Calculated properties

formula, symmetry, system, method, remark, density of states within about 0.2 eV of the Fermi energy [states/eV per atom]
Ca-Y compound Ca3Y, P4/nmm, "(001) surface, 21.5 Å thick film", DFT (r2SCAN), -, 1.244
Pt-Ag-Cu compound PtAg2Cu3, R3m, "(11-20) surface, 8.1 Å thick film", hybrid DFT (HSE06), -, 0.303
TaNb2Ge2 (tantalum niobium germanide), P4/mbm, -, MS0, -, 0.551
HfTi2O (hafnium titanium oxide), Cmmm, "(100) surface, 11.4 Å thick film", optB86b-vdW+U, -, 0.837
ThAsS, P4/nmm, "(100) surface, 6.0 Å thick film", DFT-PBEsol, -, 0.388
Ca-Zn-Sn compound CaZnSn, F-43m, "(110) surface, 7.0 Å thick film", DFT-PBEsol, doubtful, 0.267
V-Rh compound VRh8, I4/mmm, "(100) surface, 8.0 Å thick film", DFT (r2SCAN), -, 1.134
HfCuSi2 (hafnium copper silicide), -, "film with its surfaces parallel to the (100) planes, t ≈ 7 Å, outermost Cu atoms replaced with Au", DFT-PBEsol, -, 0.544
Y-Pd-Au-Al compound Y2PdAuAl4, Amm2, "(010) surface, 6.5 Å thick film", WC, -, 0.760
Zn-In-Al compound Zn2InAl2, I4/mmm, "(100) surface, 5.9 Å thick film", DFT (LDA), -, 0.478
LaIrRhSnP, P4/nmm, "(100) surface, 8.2 Å thick film", DFT (LDA), -, 0.661
Zr-Ti-Mn compound ZrTi4Mn, C2/m, "(010) surface, 8.9 Å thick film", DFT-PBEsol, -, 1.395
Zn-In compound Zn2In3, P4/mbm, "(100) surface, 7.2 Å thick film", vdW-DF3-opt2, -, 0.357
Nb2Te3 (niobium telluride), C2/m, -, v2-sregTM, -, 0.615
SrPtAs, -, "(11-20) film, about 11 Å thick (on the ordered crystal's own axes)", DFT (LDA), -, 0.476
V-Mo compound V5Mo2, -, "film with its surfaces parallel to the (100) planes, t_film ≈ 9 Å, surface ∥ parent {332}_cubic", DFT-PBEsol, -, 1.069